1. ferroelectric o-phase (Pca21) Hf0.5Zr0.5O2 (001) layer between two grounded O-terminated IrO2 (100) contacts, 8 cation planes thick, ordered alloy, rutile IrO2 strained to fit the film, abrupt single-domain model, polarization counted from cubic fluorite, with 1/2 O added and 1/2 H added for each outermost cation at its top interface, polarized toward the top interface: PBEsol on r2SCAN+rVV10 geometries (remark: not checked against measurements; the reference film became distorted at an interface; includes any change in the interface's reconstruction) energy change from the stoichiometric interface (relative to O2 and H2 at 0 K, uncorrected) -2.31 eV per OH added
2. a shorted capacitor of polar (Pca21) HfO2 (001) between Ti-ended TiN(111) electrodes, 8 cation planes thick, rock-salt TiN strained to fit the film, abrupt single-domain model, polarization counted from cubic fluorite, with 1/2 O added and 1/2 H added for each outermost cation at its top interface, polarized away from the top interface: spin-polarized r2SCAN+rVV10 on geometries relaxed without spin (remark: not checked against measurements; includes any change in the interface's reconstruction) energy change from the stoichiometric interface (relative to O2 and H2 at 0 K, uncorrected) -6.10 eV per OH added